We ran mBEEF on Ta substituting for Hf in a sheet of HfTiS4 (1 in 6) (remark: doubtful) and found that its work function φ is 5.70 eV.
When the (110) surface of Pt2Ni8Ga [C2/m] (6.9 Å film) is calculated with DFT (r2SCAN), the work function φ is 4.71 eV.
We ran vdW-DF-cx on a two-dimensional crystal of TaSe2 (tantalum diselenide) and found that its work function φ is 5.62 eV.
We ran AM05 on a slab cut parallel to the (11-20) plane of Mg4PtPdGe2 (about 9 Å thick, with Hg for the outermost Mg) and found that its work function φ is 4.07 eV.
We ran r²SCAN+rVV10 on the (101) surface of W5Ir4Ni [P4/mmm] (10.8 Å film) and found that its work function φ is 4.58 eV.
When the (110) surface of HfTiNbPd [P4mm] (9.2 Å film) is calculated with DFT (PBEsol), the work function φ is 4.22 eV.
We ran DFT (r2SCAN) on a (110) film of MgScAu2 (about 9 Å thick, with Cu for the outermost Au) and found that its work function φ is 3.54 eV.
We ran v2-sregTM on the (110) surface of cubic AuBi [Fm-3m, no. 225] (10.3 Å film) and found that its work function φ is 4.49 eV.